Calculated properties

amorphous In-Ga oxide (In:Ga = 1:2), O atom (bonded to 1 In and 2 Ga; 3.44 Å from the defect) at an O vacancy holding one H (charge -1; as H on metal; the missing O was bonded to 2 In and 1 Ga; nearest metals In at 1.6 Å, Ga at 1.8 Å, In at 2.5 Å, Ga at 3.1 Å and Ga at 3.3 Å) | LAK on r2SCAN geometries (remark: such values missed their lab check; a learned potential made the glass; metals trap two of the electrons, and in HSE06 such forms are almost never as stable as charge +1) | nuclear quadrupole coupling constant C_Q of ¹⁷O 5.02 MHz
a-InGaO (In:Ga = 1:1), O atom (bonded to 1 In and 2 Ga; to 2 In and 2 Ga without the defect; 3.07 Å from the defect) at interstitial H (charge -1; as H on metal; nearest metals Ga at 1.5 Å, In at 2.3 Å, Ga at 3.2 Å, In at 3.3 Å and Ga at 3.3 Å) | HSE06 on r2SCAN geometries (remark: such values missed their lab check; a learned potential made the glass; usually not the lowest form at this charge) | nuclear quadrupole coupling constant C_Q of ¹⁷O 3.35 MHz
amorphous In-Ga-Zn oxide (In:Ga:Zn = 1:4:1), O atom (bonded to 1 In and 2 Ga at 1.85 to 2.21 Å), defect-free, quenched sample 7 | r2SCAN with semicore states (remark: such values missed their lab check; a learned potential made the glass) | nuclear quadrupole coupling constant C_Q of ¹⁷O 5.38 MHz
amorphous In-Ga oxide (In:Ga = 3:1), O atom (bonded to 3 In and 1 Ga; 3.86 Å from the defect) at an O vacancy (charge +2; the missing O was bonded to 2 In and 1 Ga; nearest metals Ga at 2.1 Å, In at 2.5 Å, In at 2.7 Å, In at 3.1 Å and In at 3.2 Å) | LAK on r2SCAN geometries (remark: such values missed their lab check; a learned potential made the glass; the sign means little, as η is near 1) | nuclear quadrupole coupling constant C_Q of ¹⁷O 2.47 MHz
a-In–Ga–Zn–O with cation ratio In:Ga:Zn = 2:1:3, O atom (bonded to 2 In and 2 Zn; 3.83 Å from the defect) at interstitial H (charge -1; as H on metal; nearest metals Zn at 1.9 Å, In at 1.9 Å, Zn at 2.1 Å, Zn at 2.2 Å and In at 3.4 Å) | LAK on r2SCAN geometries (remark: such values missed their lab check; a learned potential made the glass; usually not the lowest form at this charge; includes a lasting rearrangement of the glass) | nuclear quadrupole coupling constant C_Q of ¹⁷O 2.30 MHz
a-In–Ga–Zn–O with cation ratio In:Ga:Zn = 3:1:1, O atom (bonded to 2 In and 2 Ga; 3.98 Å from the defect) at interstitial H (charge -1; as H on metal; nearest metals In at 1.9 Å, In at 2.0 Å, Zn at 2.7 Å, Ga at 2.9 Å and In at 3.4 Å) | r2SCAN meta-GGA (remark: such values missed their lab check; a learned potential made the glass; usually not the lowest form at this charge) | nuclear quadrupole coupling constant C_Q of ¹⁷O 2.37 MHz | electric field gradient asymmetry parameter 0.60
a-In–Ga–Zn–O with cation ratio In:Ga:Zn = 10:1:1, O atom (bonded to 2 In and 1 Ga; 2.51 Å from the defect) at interstitial H (charge -1; as H on metal; nearest metals In at 1.8 Å, In at 2.6 Å, In at 2.9 Å, In at 3.0 Å and In at 3.1 Å) | HSE06 on r2SCAN geometries (remark: such values missed their lab check; a learned potential made the glass; the structure isn't a minimum in HSE06; usually not the lowest form at this charge) | nuclear quadrupole coupling constant C_Q of ¹⁷O 5.80 MHz
a-In–Ga–Zn–O with cation ratio In:Ga:Zn = 2:3:1, O atom (bonded to 2 Ga and 1 Zn at 1.84 to 1.95 Å), defect-free, melt-quenched sample 3 | r2SCAN with semicore states (remark: such values missed their lab check; a learned potential made the glass) | nuclear quadrupole coupling constant C_Q of ¹⁷O 4.89 MHz
a-In–Ga–Zn–O with cation ratio In:Ga:Zn = 1:2:1, O atom (bonded to 2 Ga and 1 Zn; to 3 Ga and 1 Zn without the defect; 2.79 Å from the defect) at an O vacancy with one H 3.9 Å away (charge -1; as H on metal; the missing O was bonded to 1 In and 2 Ga; the metals nearest to the vacant site are In at 1.4 Å, Ga at 1.7 Å, Zn at 2.2 Å, Ga at 2.8 Å and Zn at 3.6 Å) | LAK on r2SCAN geometries (remark: such values missed their lab check; a learned potential made the glass; metals trap two of the electrons, and in HSE06 such forms are almost never as stable as charge +1) | nuclear quadrupole coupling constant C_Q of ¹⁷O 4.49 MHz
amorphous In2O3, O atom (bonded to 4 In; 3.04 Å from the defect) at an O vacancy (charge 0; the missing O was bonded to 4 In; nearest metals In at 1.9 Å, In at 2.0 Å, In at 2.4 Å, In at 2.5 Å and In at 3.6 Å) | HSE06 on r2SCAN geometries (remark: such values missed their lab check; a learned potential made the glass; it may ionize in a larger cell) | nuclear quadrupole coupling constant C_Q of ¹⁷O 1.67 MHz
a-GaZnO (Ga:Zn = 5:1), O atom (bonded to 3 Ga at 1.88 to 1.95 Å), defect-free, melt-quenched sample 3 | r2SCAN with semicore states (remark: such values missed their lab check; a learned potential made the glass) | nuclear quadrupole coupling constant C_Q of ¹⁷O 4.55 MHz
a-InZnO (In:Zn = 1:5), O atom (bonded to 1 In and 3 Zn; 3.78 Å from the defect) at an O vacancy holding one H (charge +1; as H on metal; the missing O was bonded to 2 In and 2 Zn; nearest metals Zn at 2.0 Å, Zn at 2.0 Å, In at 2.2 Å, In at 2.9 Å and Zn at 3.2 Å) | HSE06 on r2SCAN geometries (remark: such values missed their lab check; a learned potential made the glass) | nuclear quadrupole coupling constant C_Q of ¹⁷O 2.75 MHz
a-InGaO (In:Ga = 1:5), O atom (bonded to 3 Ga; 2.61 Å from the defect) at interstitial H (charge -1; as H on metal; nearest metals Ga at 1.5 Å, Ga at 2.7 Å, Ga at 2.8 Å, Ga at 2.9 Å and Ga at 3.1 Å) | r2SCAN meta-GGA (remark: such values missed their lab check; a learned potential made the glass; usually not the lowest form at this charge) | nuclear quadrupole coupling constant C_Q of ¹⁷O 5.99 MHz | electric field gradient asymmetry parameter 0.18
amorphous In-Zn oxide (In:Zn = 2:1), O atom (bonded to 3 In and 1 Zn; 3.60 Å from the defect) at interstitial H (charge +1; as a hydroxyl; nearest metals Zn at 2.5 Å, In at 2.6 Å, In at 2.7 Å, In at 3.1 Å and Zn at 3.1 Å) | HSE06 on r2SCAN geometries (remark: such values missed their lab check; a learned potential made the glass; includes a lasting rearrangement of the glass) | nuclear quadrupole coupling constant C_Q of ¹⁷O 2.56 MHz
a-In–Ga–Zn–O with cation ratio In:Ga:Zn = 1:1:2, O atom (bonded to 1 In, 1 Ga and 1 Zn; 3.61 Å from the defect) at an O vacancy (charge 0; the missing O was bonded to 2 Ga and 1 Zn; nearest metals Zn at 1.5 Å, Ga at 1.8 Å, Ga at 2.1 Å, Zn at 3.1 Å and Zn at 3.3 Å) | HSE06 on r2SCAN geometries (remark: such values missed their lab check; a learned potential made the glass; includes a lasting rearrangement of the glass) | nuclear quadrupole coupling constant C_Q of ¹⁷O -3.99 MHz
a-GaZnO (Ga:Zn = 1:2), O atom (bonded to 1 Ga and 2 Zn; 3.96 Å from the defect) at interstitial H (charge -1; as H on metal; nearest metals Zn at 1.7 Å, Zn at 1.7 Å, Zn at 2.6 Å, Ga at 2.7 Å and Zn at 2.7 Å) | HSE06 on r2SCAN geometries (remark: such values missed their lab check; a learned potential made the glass; usually not the lowest form at this charge) | nuclear quadrupole coupling constant C_Q of ¹⁷O 3.70 MHz